DFT results

Formula, System, Theory, Remark, gas-phase ΔEel part of the activation Gibbs energy at 25 °C [kJ mol⁻¹], Continuum solvation term of the activation Gibbs energy ΔG‡ at 25 °C [kJ mol⁻¹], Zero-point correction to the Gibbs free energy barrier at 25 °C [kJ mol⁻¹], Thermal enthalpy correction to ΔG‡ (excluding ZPE) at 25 °C [kJ mol⁻¹], −TΔ‡S (25 °C) [kJ mol⁻¹]
Si-N bond breaking in silicon nitride (modeled by the cluster Si(NH2)2(OH)-NH2) by an aqueous etchant of HF plus HCl, "associative reaction path, 1 M etchant as a preformed complex, 3 added explicit waters", ωB97M-V/SMD//B3LYP-D4, this method missed its lab check; ωB97M-V's Si-N barriers are far below those from measured etch rates, -30.4, 76.6, -8.3, 0.9, -2.5
the aqueous oxidation of the Ge-Ge bond of Ge(OH)2F-GeH3 (a cluster model of germanium) by H2O2, "3 further explicit waters, etchant at 1 mol/L, multistep oxidation", ωB97M-V/SMD//B3LYP-D4, this method missed its lab check; ωB97M-V's barriers for Ge and SiGe are far above those from measured etch rates, -47.4, 98.6, 5.8, -4.0, 62.7
Ge–Si bond oxidation in GeH3-SiH3 (SiGe cluster model) by aqueous H2SO5, "+3 explicit H2O, [preassociated etchant] = 1 M, one-step oxidation", ωB97M-V/SMD//B3LYP-D4, this method missed its lab check; ωB97M-V's barriers for Ge and SiGe are far above those from measured etch rates, 191.0, -101.0, -5.8, 1.0, 46.3
breaking of the silicon–silicon bond in SiF3-Si(SiH3)(GeH3)2 (a molecular model of SiGe) by the OH⁻ ion in water, "1 M etchant, 3 more waters treated explicitly, associative channel", ωB97M-V/SMD//B3LYP-D4, this method missed its lab check, 11.7, 50.7, -14.1, -2.6, 3.6
acidic hydrolytic cleavage of the Ge-Ge linkage in the Ge cluster model Ge(GeH3)3-GeH3 with aqueous H3O⁺, "adduct-free direct pathway, 1 M etchant, 3 added explicit waters", ωB97M-V/SMD//B3LYP-D4, this method missed its lab check; ωB97M-V's barriers for Ge and SiGe are far above those from measured etch rates, 125.6, 16.4, -5.1, 0.1, 56.5
In-P bond breaking by H2O in the water-solvated In(OH)2(H2O)-PH2 cluster model of InP, "hydrolyzed in pure water, 6 more waters included explicitly", ωB97M-V/SMD//B3LYP-D4, "this method missed its lab check; the metal has fewer neighbors than in many solids, so may react far more easily than its film; the metal may hold too few waters; ωB97M-V's barriers on metals are below measured ones", 152.8, -33.2, -19.9, 1.2, -4.6
Si–O bond cleavage in Si(OSiH3)F2-OSiH3 (a cluster model of SiO2) by aqueous NH2OH attacking through its O atom, "1 M etchant, 3 more waters treated explicitly, associative channel", ωB97M-V/SMD//B3LYP-D4, this method missed its lab check, 46.2, -72.4, 6.5, -9.4, 78.7
Si-C cleavage by H3PO4(aq) in SiF3-CH2SiH3 (cluster model for SiC or SiCO), "1 M etchant, 3 more waters treated explicitly, associative channel", ωB97M-V/SMD//B3LYP-D4, this method missed its lab check, 7.2, 78.1, 1.2, -4.7, 67.6
H2PO4⁻-mediated W–O bond scission in the WO3 model cluster WO2(OH)-OWO2OH in water, "3 additional explicit water molecules, 1 M etchant, pathway in which the metal first binds the incoming group", ωB97M-V/SMD//B3LYP-D4, "this method missed its lab check; the metal has fewer neighbors than in many solids, so may react far more easily than its film; the metal may hold too few waters; ωB97M-V's barriers on metals are below measured ones; forms with a further bridge, which can be much lower, were left out", 93.2, -49.4, -6.2, -0.2, -0.8
In–As bond oxidation in In(OH)2(H2O)-AsH2 (InAs cluster model) by aqueous H2O2, "extra explicit H2O: 4, etchant: 1 mol/L, reaction type: multistep oxidation", ωB97M-V/SMD//B3LYP-D4, "this method missed its lab check; B3LYP-D4 and ωB97M-V disagree, so the saddle may be misplaced; probably too high, as this functional overestimates saddles with a long O-O bond; the metal has fewer neighbors than in many solids, so may react far more easily than its film; the metal may hold too few waters; ωB97M-V's barriers on metals are below measured ones", 152.5, -15.7, -10.7, 2.6, -5.0
Si–Si oxidation reaction between the HO2⁻ anion and the SiH(SiH3)2–SiH3 molecular cluster model of silicon in water, "no additional explicit water molecules, 1 M etchant, stepwise oxidation", ωB97M-V/SMD//B3LYP-D4, this method missed its lab check; with so few waters the barrier may be far off, 28.0, 2.5, -3.6, -1.1, 1.8
water-induced splitting of the Si–N linkage of Si(OH)3-NHSiH3 (a molecular model of silicon nitride) in aqueous media, "2 additional explicit water molecules, pure water, associative mechanism", ωB97M-V/SMD//B3LYP-D4, this method missed its lab check; ωB97M-V's Si-N barriers are far below those from measured etch rates, 32.2, 6.6, 4.4, -7.3, 57.5
the aqueous cleavage of the Ge-O bond of Ge(OH)3-OGe(OH)3 (a cluster model of GeO2) by F⁻, "no further explicit waters, etchant at 1 mol/L, associative path", ωB97M-V/SMD//B3LYP-D4, this method missed its lab check; the vibrations don't confirm a saddle; with so few waters the barrier may be far off, 59.4, 8.5, -3.8, -1.1, -0.2
the aqueous cleavage of the Si-O bond of SiF3-OSi(OH)3 (a cluster model of SiO2) by OH⁻, "1 further explicit water, etchant at 1 mol/L, associative path", ωB97M-V/SMD//B3LYP-D4, this method missed its lab check; with so few waters the barrier may be far off, 96.3, -3.3, -9.2, -3.5, 8.3
the aqueous cleavage of the Si-O bond of Si(CH3)2(OH)-OSi(OH)3 (a cluster model of a low-k organosilicate) by H3PO4 with H3O⁺, "3 further explicit waters, etchant at 1 mol/L, its parts already together, associative path", ωB97M-V/SMD//B3LYP-D4, this method missed its lab check, 27.3, 0.8, 9.5, -1.9, 61.8
"aqueous cleavage of the Ge-Ge bond of GeH2-Ge on an edge of a ten-atom cage cut from germanium and capped with H, as on a (100) face (a cluster model of germanium) by HF", "adduct-free direct pathway, 1 M etchant, 3 added explicit waters", ωB97M-V/SMD//B3LYP-D4, this method missed its lab check; ωB97M-V's barriers for Ge and SiGe are far above those from measured etch rates, 129.4, -9.5, -7.5, 2.6, 48.4
the aqueous cleavage of the Si-N bond of Si(OH)3-NHSi(NH2)3 (a cluster model of silicon nitride) by water, "3 further explicit waters, in pure water, associative path", ωB97M-V/SMD//B3LYP-D4, this method missed its lab check; ωB97M-V's Si-N barriers are far below those from measured etch rates, 49.6, -19.3, 2.5, -1.9, 48.2
Si-O bond cleavage in the Si(OH)3-OC(O)CH3 cluster model of deposited SiO2 by the HF2⁻ anion in aqueous solution, "1 M etchant, 3 more waters treated explicitly, associative channel", ωB97M-V/SMD//B3LYP-D4, this method missed its lab check, -107.4, 62.8, 12.0, -1.6, 58.0
aqueous-phase Si–Cl bond breaking induced by the OH⁻ ion in Si(SiH3)3–Cl (model cluster for halogen-etched silicon), "1 additional explicit water molecule(s), etchant 1 mol/L, direct mechanism without adduct", ωB97M-V/SMD//B3LYP-D4, "this method missed its lab check; rough, as its top isn't a saddle; with so few waters the barrier may be far off", -84.8, 64.9, 6.5, 0.7, 41.2
reaction of the SiO2 model cluster Si(OSiH3)(OH)F-OSiH3 with two molecules of HF in water that breaks the Si–O bond, "associative reaction path, 1 M etchant as a preformed complex, 3 added explicit waters", ωB97M-V/SMD//B3LYP-D4, this method missed its lab check, -12.4, -15.4, 14.0, -3.5, 64.9
"H2O2 cleavage of the In-N bond in InF2(H2O)-NHIn(OH)2(H2O), a cluster model of InN, in aqueous solution, with the O-O bond of H2O2 left intact", "3 additional explicit water molecules, 1 M etchant, pathway in which the metal first binds the incoming group", ωB97M-V/SMD//B3LYP-D4, "this method missed its lab check; the metal has fewer neighbors than in many solids, so may react far more easily than its film; the metal may hold too few waters; ωB97M-V's barriers on metals are below measured ones; forms with a further bridge, which can be much lower, were left out", 90.0, -11.9, -5.4, -1.2, -0.2